Calculated properties

r2SCAN run on orthorhombic KNb2S4 (Imm2, orthorhombic) finished: a-axis plasma frequency = 2.60 eV, ωp,b = 0.18 eV, ωp (E ∥ c) = 2.73 eV
r2SCAN+rVV10 run on α-PdBi2 (C2/m, monoclinic) finished: a-axis plasma frequency = 4.28 eV, ωp,b = 5.22 eV, ωp (E ∥ c) = 5.16 eV, ωp (maximum over directions) = 5.22 eV